According to DFT-r2SCAN, monoclinic Ba5Ga4Se10 in C2 has a shear modulus μ of 12 GPa and a tensile modulus of 32 GPa.